Calculated properties

N replacing O in the TiN(001) / a-Al2O3 / TiN(001) stack with 5.2 O atoms per nm² in excess, in a-Al2O3, 5.3 Å from the outermost atomic plane of the electrode at interface 1, coordinated by 3 Al, 8.6×10¹³ cm⁻²
functional: r²SCAN
remark: one site in one model; the defect moves or rebonds away from this site; includes a wider rearrangement of the stack; a lone defect's would differ; not checked against measurements
formation energy at the electrode's Fermi level (against N2 molecules and O2 molecules): 4.43 eV

C_i in a-HfO2/a-SiO2 between (001)-oriented TiN electrodes with an O excess of 1.7 nm⁻², in the electrode's outer plane at interface 1 (with the amorphous HfO2), 8.6×10¹³ per cm²
functional: PBEsol
remark: one site in one model; includes a wider rearrangement of the stack; not checked against measurements
formation energy at the electrode's Fermi level (against graphite): 1.40 eV